Calculated properties

At the MN15-L level, NiRhMg4 (No. 97) shows a near-Fermi-level density of states (DOS, window half-width ≈ 0.4 eV) of 0.424 states/eV per atom.

At the PBEsol level, Sn2Al3CoY3 (No. 157) shows a near-Fermi-level density of states (DOS, window half-width ≈ 0.4 eV) of 0.414 states/eV per atom.

At the rigid-ion Morse (force field) level, SrAl2O4 (C2) shows a G_Hill of 38.64 GPa, an E_VRH of 98.16 GPa, a Hill-averaged Poisson ratio of 0.270, a polycrystalline longitudinal sound velocity of 5.789 km/s, an aggregate shear-wave velocity V_S of 3.249 km/s and a θ_D from elastic constants of 454.1 K.

According to BEEF-vdW, a neutral bismuth vacancy (V_Bi) (next to 6 Cu) in Bi2Sn4Cu5Au (No. 156) (36-atom supercell, referenced to the pure elements) (remark: doubtful: it includes the strain energy of another functional's geometry) has an energy of formation of 0.8 eV.

According to SCAN+rVV10, stannite copper cadmium germanium selenide (No. 121) has a reflectance R at λ = 589 nm of 25.45 %, a n at 589 nm of 2.705, an absorption index k at 589 nm of 0.887, a n at 193 nm of 2.110 and an absorption index k at 193 nm of 1.789.

According to r²SCAN, a neutral In vacancy (site 3 of 4) in CaLa2In9 (P4/mmm) (24-atom cell) has a mean outward displacement of first-shell atoms from the defect site of -0.035 angstrom and a maximum atomic displacement in the host lattice of 0.214 angstrom.

According to r²SCAN, the (110) surface of Hf2RuRh (P4/mmm) (6.8 Å film) has an electron work function of 4.3 eV.

According to r2SCAN+rVV10, a silver-for-nickel substitution (Ag_Ni) in Al3Ni2Rh (No. 123) (1 of 8 replaced) has a substitutional energy of 1.7 eV.

At the HSE12s level, the Al2Cu3Au (001) surface (No. 141) (slab thickness = 17.2 Å) (remark: doubtful: it includes the strain energy of another functional's geometry) shows a surface formation energy of 1.6 J/m^2.

At the rVV10 level, a 2D sheet of NbAuS3 (No. 11) (number of layers: 1) shows an ionization potential (IP) of 5.7 eV.

According to MS-B86bl, Sn2Au3Sb (No. 15) has a near-Fermi-level density of states (DOS, window half-width ≈ 0.4 eV) of 0.378 states/eV per atom.

At the BEEF-vdW level, PdPt5Te12 (No. 12) shows a near-Fermi-level density of states (DOS, window half-width ≈ 0.4 eV) of 0.381 states/eV per atom.

At the PBEsol level, a tungsten-for-niobium substitution (W_Nb) in β-niobium subcarbide (No. 162) (1 of 18 replaced) shows a near-Fermi-level density of states (DOS, window half-width ≈ 0.4 eV) of 0.447 states/eV per atom.

At the N12 level, Cu4PtPd3 (No. 229) (remark: doubtful: the average over energy may be far from the value at the Fermi level itself, and can even change the other way) shows a near-Fermi-level density of states (DOS, window half-width ≈ 0.4 eV) of 1.133 states/eV per atom.

According to PBEsol, a neutral native titanium interstitial (Ti_i) in TiAlCuS4 (No. 74) (periodic cell with 28 atoms) has a near-Fermi-level density of states (DOS, window half-width ≈ 0.4 eV) of 0.423 states/eV per atom.

According to HSE06, a magnesium-for-indium substitution (Mg_In) (8-fold site) in In3Zn8La3 (No. 12) (1 of 6 replaced) has a near-Fermi-level density of states (DOS, window half-width ≈ 0.4 eV) of 0.409 states/eV per atom.

At the PET-OMat-S (machine-learned potential) level, Zr2Ti2PdAu (I-4m2) shows an E_f of -0.4 eV/atom.

According to r²SCAN, a neutral osmium vacancy (V_Os) in OsNbSb (No. 216) (periodic cell with 24 atoms) has a mean outward displacement of first-shell atoms from the defect site of -0.080 angstrom and a maximum atomic displacement in the host lattice of 0.089 angstrom.

According to HSE06, a neutral strontium vacancy (V_Sr) (site 3 of 3) in Au3Sr7 (No. 186) (periodic cell with 40 atoms) has a near-Fermi-level density of states (DOS, window half-width ≈ 0.4 eV) of 0.634 states/eV per atom.

At the SOGGA level, the CrNb3 (110) surface (No. 225) (slab thickness = 9.0 Å) shows an electron work function of 4.5 eV.

At the MACE-MPA-0 (machine-learned potential) level, Zn5Pd2 (No. 127) (remark: without LO-TO splitting) shows a maximum zone-center phonon frequency (no LO-TO splitting) of 209 1/cm.

According to PET-MAD-S 1.6 (machine-learned potential), Cl substituting for S (site 2 of 4) in a sheet of Hf4ZrS8Te2 (1 in 24) has a substitutional energy of -0.6 eV.

At the PBEsol level, the WV4 (10-11) surface (No. 166) (slab thickness = 10.6 Å) shows a near-Fermi-level density of states (DOS, window half-width ≈ 0.2 eV) of 1.298 states/eV per atom.

At the r²SCAN level, the ZnAuNi2 (100) surface (No. 119) (slab thickness = 5.6 Å) shows an electron work function of 4.9 eV.